A C atom (in a molecule with no bond to the surface; bonded to 3 H and Si; one of 3 alike) of intact adsorbed SiMe3(NMe2) on hydroxylated α-Al2O3(0001), with 15.3 bridging OH per nm² (coverage 0.73 per nm²) was studied in HSE06 ΔSCF on r2SCAN+rVV10 geometries (remark: its lab check passed, but had no case like this), where its core-level C 1s binding energy (from the vacuum level of the adsorbate-free surface, calibrated to one measured line) equals 288.89 eV.

Within r2SCAN on a learned potential's geometries, a single H atom inserted into amorphous W4N (mean of the per-cell values) (remark: a learned potential made the glass; too high, as those sites weren't relaxed in DFT) is found to have a median energy of its other sites above the most stable of 0.74 eV.

A Zn_Si center in ZrSi2 (space group Cmcm, no. 63) (energetically preferred site among the inequivalent ones) was studied in r²SCAN, where its Bader charge of Zn equals -0.57 e, its magnetic moment of Zn equals 0 μB, its relaxation volume equals 1.4 Å³, its shortest Zn-Si distance equals 2.38 Å and its shortest Zn-Zr distance equals 2.75 Å.

A nearest-neighbor Ba_Hf–Nb_Hf pair in monoclinic HfO2 (charge -2, spin 1/2, about C1 symmetry, nucleus: Hf with 7 O at 2.05 to 2.25 Å, 3.49 Å from the atom with the most spin) was studied in r2SCAN on HSE06 geometries, where its net spin on the atom (in its Voronoi cell) equals 0.003 electrons.

Within ωB97M-V//ωB97X-D3(BJ), the gas-phase dissociative electron attachment e⁻ + ScH(tBu)2 → ScH(tBu)⁻ + tBu (remark: not checked against measurements; spin-contaminated) is found to have a thermochemical threshold energy at 0 K of 1.97 eV.

Interstitial vanadium (V, which isn't a vacancy) in zinc-blende SiGe (space group F-43m) (an ordered alloy, charge +1, spin 2, about Td symmetry, nucleus: Si with 4 Ge at 2.40 Å, 4.62 Å from the atom with the most spin, mean of 12 alike) was studied in r2SCAN on HSE06 geometries (remark: the ground state is unsure; a mean over unlike nuclei or directions), where its net spin on the atom (in its Voronoi cell) equals 0.004 electrons.

Within r2SCAN ΔSCF on r2SCAN+rVV10 geometries, a C atom (in C5H7O2; bonded to O and 2 C; one of 2 alike) of reacted acetylacetone (enol) (split into C5H7O2 (on In) and H (on O)) on hydroxyl-terminated bixbyite In2O3(111) with 3.4 bridging OH groups per square nanometer (surface concentration Γ = 0.56 nm⁻²) (remark: not checked against measurements; other products may be lower; less sure, as electrons probably drifted into a level that the hole pulls down) is found to have a core-level C 1s binding-energy shift (relative to C bonded to O and 2 C in gaseous Hacac, C-O 1.25 Å, C-C 1.43 to 1.50 Å) of -1.51 eV and a final-state (screening) part of the C 1s shift (relative to C bonded to O and 2 C in gaseous Hacac, C-O 1.25 Å, C-C 1.43 to 1.50 Å) of -1.45 eV.

MoCl5 adsorbed on silicon (100)-(2×1) terminated with one F per dimer atom (0.85 intact molecules per nm²) was studied in r2SCAN+rVV10 (remark: at best metastable, as a reacted form is lower in r2SCAN+rVV10), where its net Bader charge on the adsorbate equals 0.02 e, its vacuum level shift on adsorption equals -0.48 eV and its magnitude of the adsorbate's Hirshfeld spin moment equals 1.00 μB.

Within r²SCAN, an O atom (bonded to 4 Zn; 2.82 Å from the defect) at interstitial H (charge -1; as a hydroxyl; nearest metals Zn at 2.4 Å, Ga at 2.4 Å, Ga at 2.6 Å, Ga at 2.8 Å and Zn at 3.1 Å) in amorphous indium gallium zinc oxide with an atomic ratio of In:Ga:Zn = 1:3:6 (remark: not checked against measurements; a learned potential made the glass; metals trap two of the electrons, and in HSE06 such forms are almost never as stable as charge +1; without the cell's charged background, about 0.2 eV higher per unit of positive charge; with the core hole its sign may differ) is found to have an initial-state O 1s binding-energy shift (relative to its element's mean in the defect-free film) of 0.10 eV and an initial-state O 1s binding-energy shift (relative to the same atom without the defect) of 0.03 eV.

A nearest-neighbor Li_Ga–H_i pair in beta-Ga2O3 (space group C2/m, no. 12) (charge -1, on the Ga site with 4 O at 1.84 to 1.87 Å, atom: O with 2 Ga at 1.78 to 1.84 Å and 1 Li at 1.82 Å, 1.8 Å from the defect) was studied in PBEsol ΔSCF on r2SCAN geometries (remark: such values missed their lab check), where its core-level O 1s binding-energy shift (relative to the same site in the perfect crystal) equals -1.62 eV and its core-level O 1s binding-energy shift (relative to the mean over O's sites in the perfect crystal) equals -1.51 eV.

the reaction Al(CH3)2F* → Al(CH3)2* + F* on Al-terminated Ni2Al3(10-11) was studied in rev-vdW-DF2, where its Al-F distance in the transition state (breaking bond) equals 3.42 Å, its magnitude of the transition state's imaginary frequency (rigid slab) equals 86 cm-1, its net Bader charge on the adsorbate in the transition state equals -0.64 e and its zero-point correction to the forward barrier equals -0.02 eV.

Within DD-PBE0 on HSE06 geometries, an Os_Si center in 4H-SiC (4H polytype, q = +2, S = 1, Si(k) site, ≈C_3v) is found to have a net spin on all the C atoms of 0.50 electrons, a net spin on all the Os atoms of 1.13 electrons and a net spin on all the Si atoms of 0.37 electrons.

The band of the up-and-down vibration of H bonded to three Mo (mixed with the in-plane vibration of H bonded to three Mo; one mode per cell) at the reacting site after the step OMe* → H2C=O* + H* (earlier: OMe is adsorbed alone) on Mo(110) (clean) (cell covering 1.1 square nanometres) was studied in PBEsol (remark: not checked against measurements; the product may have lower forms), where its infrared intensity (per cell, field normal to the surface) equals 0.4 km/mol.

A nearest-neighbor Se_As–V_As pair in cubic GaAs (μ_tot(q = +2) = 0 μB, μ_tot(q = +1) = 1 μB) was studied in HISS (remark: one charge is never the lowest (negative U); the pair isn't bound at some charges; this method missed its lab check), where its transition level above valence band (+2/+1) equals 0.83 eV and its transition level below conduction band (+2/+1) equals 0.89 eV.

the transition state of the gas-phase protolysis GaF2I + HI → GaFI2 + HF (singlet path) was studied in ωB97X-D3(BJ), where its Ga-F distance (breaking bond) equals 1.85 Å, its Ga-F Mayer bond order (breaking bond) equals 0.71, its H-I distance (breaking bond) equals 1.73 Å, its H-I Mayer bond order (breaking bond) equals 0.73, its Ga-I distance (forming bond) equals 2.70 Å and its Ga-I Mayer bond order (forming bond) equals 0.53.

Within RPBE, Cu diffusion along the coherent interface of Al(111) with Ti-terminated TiN(111) (1:1 surface unit cells, twist angle 0°, in-plane strain in TiN of -5.6% and -5.6%) (remark: the same calculation in r2SCAN missed its lab check; an idealized interface) is found to have a migration barrier of the pair of substitutional Cu and a vacancy on Al sites (along [-101]) of 0.42 eV and a migration barrier of the pair of substitutional Cu and a vacancy on Al sites (along [1-21]) of 0.42 eV.

the gas-phase reaction Ca(C5Me5)2 → Ca(C5Me5) + C5Me5 was studied in a collision-limit estimate on PBE0-D3(BJ) (remark: not checked against measurements), where its log10 of an upper bound on the high-pressure rate constant in s⁻¹ (200 °C) equals -18.2, its log10 of an upper bound on the high-pressure rate constant in s⁻¹ (300 °C) equals -11.7 and its log10 of an upper bound on the high-pressure rate constant in s⁻¹ (400 °C) equals -7.1.

An O atom (bonded to 5 Zn; 2.78 Å from the defect) at an O vacancy (charge 0; the missing O was bonded to 4 Zn; nearest metals Zn at 1.4 Å, Zn at 1.6 Å, Zn at 1.7 Å, Zn at 2.3 Å and Zn at 3.1 Å) in non-crystalline In-Zn oxide of metal composition In:Zn = 1:2 was studied in r²SCAN (remark: not checked against measurements; a learned potential made the glass; with the core hole its sign may differ), where its initial-state O 1s binding-energy shift (relative to its element's mean in the defect-free film) equals 0.08 eV and its initial-state O 1s binding-energy shift (relative to the same atom without the defect) equals 0.15 eV.

Within TASK on r2SCAN geometries, rutile GeO2 (P42/mnm) with H on 2.08% of the O sites (1.5×10²¹ cm⁻³) (periodic array of neutral dopants, at the undoped r2SCAN lattice, no spin-orbit coupling) (remark: the same calculation in HSE06 missed its lab check; the band is ill-defined, so it's taken as rigid; the Fermi level is uncertain; dopant states pin the Fermi level, so the carrier count is an estimate) is found to have a Fermi level above the valence band edge of 4.332 eV and a rise of the absorption edge of 1.072 eV.

Al diffusion along the Σ5 (310)[001] symmetric tilt grain boundary in fcc Ir was studied in RPBE (remark: the same calculation in r2SCAN missed its lab check), where its migration barrier of the pair of substitutional Al and a vacancy on Ir sites (along [001]) equals 1.31 eV, its migration barrier of the pair of substitutional Al and a vacancy on Ir sites (along [1-30]) equals 1.47 eV, its migration barrier of the Al interstitial or interstitialcy (along [001]) equals 1.79 eV and its migration barrier of the Al interstitial or interstitialcy (along [1-30]) equals 1.41 eV.

gaseous Co(MeCp)(C4H6) (name: (butadiene)(methylcyclopentadienyl)cobalt) was studied in ωB97X-D3(BJ), where its shortest Co-C distance (center to ligand) equals 1.963 Å, its longest Co-C distance (center to ligand) equals 2.103 Å and its C4H6-Co-MeCp angle equals 174 degrees.

Zn on Ta's site in Ta4N5 (space group I4/m) was studied in r²SCAN (remark: not checked against measurements), where its solution energy (against bulk Zn and bulk Ta) equals 2.59 eV.

Within r2SCAN molecular dynamics, the Al recoil in AlAs (space group F-43m, no. 216) ([-1 0.15 0.55] recoil in a 144-atom cell at 0 K, 4-fold As coordination, launched 46° from the vector to a bonded neighbour, initial line of flight passing 1.1 Å from the As atom 4.6 Å ahead) is found to have a farthest excursion of the struck atom (after a recoil of 6.91 eV) of 2.53 Å, a farthest excursion of the struck atom (after a recoil of 8.29 eV) of 2.79 Å, a farthest excursion of the struck atom (after a recoil of 9.95 eV) of 2.94 Å, a farthest excursion of the struck atom (after a recoil of 11.9 eV) of 3.02 Å, a farthest excursion of the struck atom (after a recoil of 14.3 eV) of 3.10 Å and a farthest excursion of the struck atom (after a recoil of 17.2 eV) of 3.17 Å.

A nearest-neighbor Al_Mg–Ti_Mg pair in B1 MgO (charge +1, spin 1, about C2v symmetry, nucleus: Mg with 6 O at 2.09 to 2.30 Å, 2.98 Å from the atom with the most spin, mean of 2 alike) was studied in DD-PBE0 on HSE06 geometries (remark: the isotropic part lacks core polarization), where its isotropic ²⁵Mg hyperfine coupling a equals 0.37 MHz and its axial ²⁵Mg hyperfine coupling b (A∥ = a + 2b) equals -0.20 MHz.